[HSE06] monoclinic HfO2 (P21/c), (Sc_Hf + Si_Hf) complex, charge -2, spin 1/2, about C1 symmetry, nucleus: O with 3 Hf at 2.06 to 2.15 Å, 2.78 Å from the atom with the most spin: oxygen-17 hyperfine interaction tensor eigenvalue closest to zero = -25.7 MHz, ¹⁷O principal hyperfine coupling constant (middle by magnitude) = -25.8 MHz, oxygen-17 hyperfine interaction tensor eigenvalue farthest from zero = -34.0 MHz, core spin-polarisation contribution to A_iso(¹⁷O) = 1.52 MHz